- half-Heusler YPdBi in F-43m: DFT (r2SCAN) magnetic moment 0.00 μ_B/atom
- CsTlHg2Se4 in I222: hybrid DFT (HSE06) magnetic moment 0.00 μ_B/atom
- YCuSi2 in C2/m: DFT (r2SCAN) magnetic moment 0.00 μ_B/atom
- AsSeS in C2/m: r2SCAN+rVV10 magnetic moment 0.00 μ_B/atom
- K3Sr3Zn in Imm2: DFT (r2SCAN) magnetic moment 0.00 μ_B/atom
- CaGa2Te4 in I422: DFT (r2SCAN) magnetic moment 0.00 μ_B/atom
- Y4C2F in R3m: hybrid DFT (HSE06) (remark: the magnetic order is undecided) magnetic moment 0.04 μ_B/atom
- CuGa5Te8 in P-42m: DFT (r2SCAN) magnetic moment 0.00 μ_B/atom
- CsMnVF6 in Imma: r2SCAN+U magnetic moment 0.00 μ_B/atom
- ScSn3 in Pm-3m: DFT (r2SCAN) magnetic moment 0.00 μ_B/atom
- N3SO2F in P212121: r2SCAN+rVV10 magnetic moment 0.00 μ_B/atom
- Sb2Te2S in Pnma: r2SCAN+rVV10 magnetic moment 0.00 μ_B/atom
- NiPtF6 in R-3: DFT (r2SCAN) magnetic moment 0.25 μ_B/atom [measured: saturation moment per atom = 0.136 μB (LiSbF6 type, 4.2 K, magnetization vs 1/H)]
- As4Te3Se3 in R3m: r2SCAN+D4 magnetic moment 0.00 μ_B/atom
- Ti2BC in Cmcm: DFT (r2SCAN) magnetic moment 0.00 μ_B/atom
- Be3As2 in P-3m1: r2SCANh magnetic moment 0.00 μ_B/atom